DFT results

rev-vdW-DF2 run on CsMoOBr2F3 (C2/m, monoclinic) finished: V/N = 24.9 A^3/atom